compound & space group & method & remark & result \\
\hline
W₃Cr & No. 225 & LDA & - & minimum optical phonon frequency ω_min at the Γ point (imaginary modes negative) 174.8 cm^-1 \\
Sc3Rh4Zn & R-3m & PBEsol & - & minimum optical phonon frequency ω_min at the Γ point (imaginary modes negative) 109.0 cm^-1 \\
Al2PN & Cm & PBEsol & - & minimum optical phonon frequency ω_min at the Γ point (imaginary modes negative) 137.7 cm^-1; direction-averaged optical dielectric constant 7.682; isotropically averaged refractive index n(λ → ∞) 2.772 \\
MgCdZn₃Te₅ & No. 160 & PET-OMat-S+D3(BJ) (machine-learned potential) & - & minimum optical phonon frequency ω_min at the Γ point (imaginary modes negative) 21.94 cm^-1 \\
LaAg5Zn7 & C2 & PBEsol & - & minimum optical phonon frequency ω_min at the Γ point (imaginary modes negative) -32.21 cm^-1 \\
Co₃PtNi₂ & No. 156 & EAM (force field) & - & minimum optical phonon frequency ω_min at the Γ point (imaginary modes negative) 50.24 cm^-1 \\
Ba2SrAl2As4 & C2/m & PET-OMat-S (machine-learned potential) & - & minimum optical phonon frequency ω_min at the Γ point (imaginary modes negative) 51.30 cm^-1 \\
La₂RuSi & No. 160 & PBEsol & - & minimum optical phonon frequency ω_min at the Γ point (imaginary modes negative) 68.26 cm^-1 \\
Hf₅Fe₄Al & No. 123 & PBEsol & - & minimum optical phonon frequency ω_min at the Γ point (imaginary modes negative) 44.24 cm^-1 \\
ScPd₂In₂ & No. 164 & PET-OMAD-S (machine-learned potential) & - & minimum optical phonon frequency ω_min at the Γ point (imaginary modes negative) 97.53 cm^-1 \\
W₂Mo₁₃ & No. 2 & EAM (force field) & - & minimum optical phonon frequency ω_min at the Γ point (imaginary modes negative) 130.2 cm^-1 \\
La₃MnGa₃Ge₂ & No. 189 & MACE-MPA-0 (machine-learned potential) & not the ground state & minimum optical phonon frequency ω_min at the Γ point (imaginary modes negative) 56.57 cm^-1 \\
BaInAlTe₄ & No. 125 & SevenNet-l3i5 (machine-learned potential) & - & minimum optical phonon frequency ω_min at the Γ point (imaginary modes negative) 24.34 cm^-1 \\
FrCrSe2 & R-3m & PBEsol & - & minimum optical phonon frequency ω_min at the Γ point (imaginary modes negative) 52.47 cm^-1 \\
Sc₄BBr₃Cl₂ & No. 12 & PBEsol & - & minimum optical phonon frequency ω_min at the Γ point (imaginary modes negative) 68.81 cm^-1 \\
FeCo₄Ni₄ & No. 139 & PBEsol & - & minimum optical phonon frequency ω_min at the Γ point (imaginary modes negative) 183.3 cm^-1 \\
ZrCoNiZn & F-43m & PBEsol & - & minimum optical phonon frequency ω_min at the Γ point (imaginary modes negative) 160.1 cm^-1 \\
ZrGa₂Al & No. 119 & MACE-MPA-0 (machine-learned potential) & - & minimum optical phonon frequency ω_min at the Γ point (imaginary modes negative) 59.46 cm^-1 \\
GaAl₄As₃Sb₂ & No. 119 & PET-MAD-S 1.6 (machine-learned potential) & - & minimum optical phonon frequency ω_min at the Γ point (imaginary modes negative) 56.25 cm^-1 \\
MoNi₂Si₂ & No. 127 & MACE-MPA-0 (machine-learned potential) & - & minimum optical phonon frequency ω_min at the Γ point (imaginary modes negative) 103.8 cm^-1 \\
ZrAuGa & Pnma & SevenNet-0 (machine-learned potential) & doubtful: it relaxed to a cell whose proportions differ from the given one's by over 8% & minimum optical phonon frequency ω_min at the Γ point (imaginary modes negative) 39.09 cm^-1 \\
Y2InN & Cmcm & PBEsol & - & minimum optical phonon frequency ω_min at the Γ point (imaginary modes negative) 62.84 cm^-1 \\
Ru4FeAl5 & P4/mmm & PBEsol & - & minimum optical phonon frequency ω_min at the Γ point (imaginary modes negative) 88.35 cm^-1 \\
ordered Hf₀.₅Ti₀.₅Si₂ & No. 22 & PET-OMAD-S (machine-learned potential) & - & minimum optical phonon frequency ω_min at the Γ point (imaginary modes negative) 139.3 cm^-1 \\
SrRuIrGa2 & I-4m2 & PET-OMat-S (machine-learned potential) & - & minimum optical phonon frequency ω_min at the Γ point (imaginary modes negative) 39.74 cm^-1 \\
W6Ag & C2/m & EAM (force field) & - & minimum optical phonon frequency ω_min at the Γ point (imaginary modes negative) 121.9 cm^-1 \\
Cd₂Zn₂Se₃Te & No. 160 & SevenNet-0 (machine-learned potential) & - & minimum optical phonon frequency ω_min at the Γ point (imaginary modes negative) 29.10 cm^-1 \\
Au₄Ag & No. 12 & EAM (force field) & doubtful & minimum optical phonon frequency ω_min at the Γ point (imaginary modes negative) 74.28 cm^-1 \\
Mg2Rh2Zn & P4/mbm & PET-OMat-S (machine-learned potential) & - & minimum optical phonon frequency ω_min at the Γ point (imaginary modes negative) 80.89 cm^-1 \\
LiRuO₃ & No. 161 & MACE-MPA-0 (machine-learned potential) & - & minimum optical phonon frequency ω_min at the Γ point (imaginary modes negative) 159.0 cm^-1 \\
Fr₂Se & No. 225 & PET-MAD-S 1.6 (machine-learned potential) & - & minimum optical phonon frequency ω_min at the Γ point (imaginary modes negative) 48.04 cm^-1 \\
Ca₃Ga₄Al₂ & No. 12 & SevenNet-0 (machine-learned potential) & - & minimum optical phonon frequency ω_min at the Γ point (imaginary modes negative) 56.36 cm^-1 \\